Simulation summary

DFT (PBEsol) run on hydroxylated α-cristobalite SiO2(101) (single silanols, 4.9 OH/nm²), band of the Si-O stretch of O bonded to Mo and Si (mixed with the rock of CH3 bonded to N; one mode per cell) at the reacting site after the step O-H* + Mo(NtBu)2(NMe2)2 → O-Mo(NtBu)2(NMe2)* + HNMe2, cell area 1.6 nm² (remark: the product may have lower forms) finished: average length of the stretching bonds = 1.607 Å